Computed values

When NaCaCdSb (sodium calcium cadmium antimonide) in F4̄3m is calculated with r2SCAN (remark: doubtful: the gap is so narrow that the bands may be inverted), the hole mass (harmonic mean over directions) is 0.113 m_e.
When Ga₄AlAs₅ (gallium aluminum arsenide) in R3m is calculated with PBEsol, the hole mass (harmonic mean over directions) is 0.094 m_e, the shear modulus (Hill average) is 42.43 GPa, the Young's modulus (Hill average) is 105.8 GPa, the Poisson's ratio (Hill average) is 0.247 and the Vickers hardness (empirical estimate) is 6.407 GPa.
When Mg3Hf2TiIr3Ga3 in Imm2 is calculated with rev-vdW-DF2 (remark: doubtful), the hole mass (harmonic mean over directions) is 0.552 m_e.
When Na₄H₄TeS₃ in P1 is calculated with r2SCAN, the hole mass (harmonic mean over directions) is 1.112 m_e, the shear modulus (Hill average) is 10.27 GPa, the Young's modulus (Hill average) is 26.63 GPa, the Poisson's ratio (Hill average) is 0.297 and the longitudinal speed of sound in a polycrystal is 3.832 km/s.
When Ag₂Cu₄AsPS₈ in Pm is calculated with r2SCAN, the hole mass (harmonic mean over directions) is 0.754 m_e, the highest zone-centre vibration of the computed cell is 479.3 cm⁻¹ and the energy of mixing from AgCu2PS4 and AgCu2AsS4 in the Pmn21 structure is 1.732 meV/atom.
We ran r2SCAN+D3(BJ)-ATM on Ba₂CdAl₂O₆ (barium cadmium aluminum oxide) in C2/m (remark: doubtful) and found that its hole mass (harmonic mean over directions) is 1.484 m_e.
We ran PBEsol on Ca₃Nb₂O₈ (calcium niobium oxide) in C2/m (remark: doubtful) and found that its hole mass (harmonic mean over directions) is 2.392 m_e.
We ran LDA+U on Ca₂CuO₂Br in R3̄m and found that its hole mass (harmonic mean over directions) is 3.903 m_e.
We ran PBEsol on Cd₂MgSeTe₂ in Imm2 and found that its hole mass (harmonic mean over directions) is 0.230 m_e, its shear modulus (Hill average) is 13.84 GPa, its Young's modulus (Hill average) is 37.45 GPa, its Poisson's ratio (Hill average) is 0.353 and its longitudinal speed of sound in a polycrystal is 3.450 km/s.
When BaLaZnNbO6 in P1 is calculated with PBEsol (remark: doubtful), the hole mass (harmonic mean over directions) is 0.912 m_e.
When Sc2InYN4 in R-3m is calculated with r2SCAN, the hole mass (harmonic mean over directions) is 0.423 m_e.
We ran vdW-DF2 on La₃HF₂Cl₆ in Cm (remark: doubtful) and found that its hole mass (harmonic mean over directions) is 4.657 m_e.
We ran TASK on Cd₅SSe₂Te₂ in R3m and found that its hole mass (harmonic mean over directions) is 0.341 m_e.
We ran GLLB-SC on Zn₂PbGeP₄ in I4̄ and found that its hole mass (harmonic mean over directions) is 0.145 m_e.
When Cs₂Mg₂Au₂SeS₃ in Cm is calculated with TASK (remark: doubtful), the hole mass (harmonic mean over directions) is 0.588 m_e.
We ran rMGGAC on La2CF2 in P-3m1 (remark: doubtful) and found that its hole mass (harmonic mean over directions) is 3.791 m_e.
When PbSbO₂I in Cmcm is calculated with PBEsol (remark: doubtful), the hole mass (harmonic mean over directions) is 0.876 m_e.
When ScPdP (scandium palladium phosphide) in F4̄3m is calculated with mBJ, the hole mass (harmonic mean over directions) is 0.233 m_e.
When Cd₆S₃Se₂Te in R3m is calculated with r2SCAN, the hole mass (harmonic mean over directions) is 0.310 m_e.
When Mg₃Ga₃Si₂TaO₁₄ in P321 is calculated with LDA (remark: doubtful), the hole mass (harmonic mean over directions) is 5.804 m_e.
When Al4N3P in I-42m is calculated with r2SCAN, the hole mass (harmonic mean over directions) is 0.782 m_e.
We ran MN12-L on ScGaAlN₃ (scandium gallium aluminum nitride) in I4mm and found that its hole mass (harmonic mean over directions) is 0.400 m_e.
We ran TASK on Sc₂S₂Se in Immm (remark: doubtful) and found that its hole mass (harmonic mean over directions) is 0.389 m_e.
We ran LDA on Lu₂Si₂O₇ (lutetium disilicate) in P2₁/c (remark: doubtful) and found that its hole mass (harmonic mean over directions) is 1.830 m_e.